Computed values

Task: estimate the HSE result for a neutral Nb monovacancy ($\mathrm{V_{Nb}}$) (site 2 of 6) in Nb$_{14}$WRh (Cmmm, No. 65) (32-atom cell, from the pure elements) (remark: doubtful: it includes the strain energy of another functional's geometry).
Answer: formation energy 3.3 eV

Task: estimate the MACE-MPA-0 (machine-learned potential) result for neutral Cr on the S site ($\mathrm{Cr_{S}}$) (next to 3 Cr and 1 Zn) in Cr$_4$AgZnS$_8$ (I$\bar{4}$m2, No. 119) (28-atom cell, from the pure elements).
Answer: formation energy 3.7 eV

Q: What does HSE give for a neutral Al monovacancy ($\mathrm{V_{Al}}$) (8-fold site) in PtCu$_2$Al$_2$ (P3m1, No. 156) (30-atom cell, from the pure elements) (remark: doubtful: it includes the strain energy of another functional's geometry)?
A: The formation energy is 1.9 eV.

Task: estimate the TM result for a neutral native As interstitial ($\mathrm{As_{i}}$) in In$_3$AlAs$_4$ (R3m, No. 160) (48-atom cell, from the pure elements) (remark: doubtful: it includes the strain energy of another functional's geometry).
Answer: formation energy 1.8 eV

Q: What does PET-OMat-S (machine-learned potential) give for a neutral Ag monovacancy ($\mathrm{V_{Ag}}$) (site 4 of 5) in MgAg$_{12}$Sn$_3$ (P4/mmm, No. 123) (32-atom cell, from the pure elements)?
A: The formation energy is 0.5 eV.

Q: What does r2SCAN+D3(BJ) give for a neutral Ba monovacancy ($\mathrm{V_{Ba}}$) (site 1 of 2) in Ba$_3$CaSn$_2$O$_9$ (P$\bar{3}$m1, No. 164) (30-atom cell, from the pure elements)?
A: The formation energy is 10.8 eV.

Q: What does GGA-PBEsol give for a neutral Se-on-Pb antisite (site 3 of 4) in Pb4SnSe4Te (Cm) (30-atom cell, from the pure elements) (remark: doubtful)?
A: The formation energy is 2.3 eV.

Task: estimate the SOGGA result for neutral Ir on the Ta site ($\mathrm{Ir_{Ta}}$) in TaWIr$_6$ (P4/mmm, No. 123) (32-atom cell, from the pure elements) (remark: doubtful: it includes the strain energy of another functional's geometry).
Answer: formation energy 3.3 eV

Task: estimate the GGA-PBEsol result for a neutral Ag monovacancy ($\mathrm{V_{Ag}}$) (site 3 of 3) in La$_4$PdAg$_3$ (Pmm2, No. 25) (32-atom cell, from the pure elements).
Answer: formation energy 1.2 eV

Q: What does DFT-LDA give for a neutral N vacancy (site 1 of 3) in Zr4N3 (R3m) (28-atom cell, Zr-rich) (remark: doubtful: it includes the strain energy of another functional's geometry)?
A: The formation energy is 0.2 eV.

Q: What does HSE give for a neutral N monovacancy ($\mathrm{V_{N}}$) in Mg$_3$MnN$_3$ (P$\bar{3}$, No. 147) (42-atom cell, from the pure elements) (remark: doubtful: it includes the strain energy of another functional's geometry)?
A: The formation energy is 2.9 eV.

Task: estimate the SevenNet-0 (machine-learned potential) result for a neutral Na monovacancy ($\mathrm{V_{Na}}$) (site 1 of 2) in Na$_2$LiTlCl$_6$ (R3, No. 146) (40-atom cell, from the pure elements).
Answer: formation energy 4.0 eV

Task: estimate the SevenNet-l3i5 (machine-learned potential) result for a neutral O monovacancy ($\mathrm{V_{O}}$) (3-fold site) in Al$_3$PO$_7$ (R3m, No. 160) (33-atom cell, from the pure elements).
Answer: formation energy 7.5 eV

Q: What does r2SCAN+SOC give for a neutral Se monovacancy ($\mathrm{V_{Se}}$) (3-fold site) in In$_5$Se$_8$ (I$\bar{4}$m2, No. 119) (26-atom cell, Se-rich) (remark: doubtful: it includes the strain energy of another functional's geometry)?
A: The formation energy is -0.4 eV.

Task: estimate the r2SCAN-L result for a neutral Mo monovacancy ($\mathrm{v_{Mo}}$) (next to 2 Mo and 6 V) in V$_3$Mo$_5$ (Im$\bar{3}$m, No. 229) (32-atom cell, Mo-rich) (remark: doubtful: it includes the strain energy of another functional's geometry).
Answer: formation energy 3.5 eV

Task: estimate the HSE result for a neutral Y vacancy (site 1 of 2) in Y6ZnSe5 (C2/m) (36-atom cell, from the pure elements) (remark: doubtful: it includes the strain energy of another functional's geometry).
Answer: formation energy 2.0 eV